Calculated properties

MnPdTe4, (010) film, about 8 Å thick ({11-20} on the underlying hexagonal axes), with Fe for the outermost Mn by DFT-PBEsol -> net spin moment 0.39 μB/atom
IrRhCoAl₃ [No. 99], (1 1 0)-oriented surface, 8.3 Å thick film by HSEsol -> net spin moment 0.15 μB/atom
WMn₂Si [No. 225], (1 1 0)-oriented surface, 8.1 Å thick film by DFT-PBEsol -> net spin moment 0.26 μB/atom
SrVCoP2 [I-4m2], (100) surface, 7.6 Å film by HLE17 -> net spin moment 0.54 μB/atom
Ru₂IrCo [No. 187], (112̄0)-oriented surface, 5.3 Å thick film by DFT-PBEsol -> net spin moment 0.43 μB/atom
Cu₉CoSb₂ [No. 164] by TM -> net spin moment 0.12 μB/atom
CsCrSe₂ [No. 166], (112̄0)-oriented surface, 9.6 Å thick film by DFT-HSE06 -> net spin moment 0.75 μB/atom
NbCo₂Ni [No. 166], (0001)-oriented surface, 18.5 Å thick film by DFT-r2SCAN -> net spin moment 0.27 μB/atom
PbFCl-type NdSeF, (1 0 0)-oriented surface, 8.0 Å thick film by DFT-PBEsol -> net spin moment 1.00 μB/atom
WFe₅Al₄ [No. 123], (1 0 1)-oriented surface, 11.3 Å thick film by DFT-r2SCAN -> net spin moment 0.57 μB/atom
Ba₃SrCu₂Si₄O₁₄ [No. 8] by DFT-HSE06 -> net spin moment 0.08 μB/atom
CoPd₂ [No. 71], (0 0 1)-oriented surface, 4.0 Å thick film by DFT-PBEsol -> net spin moment 0.98 μB/atom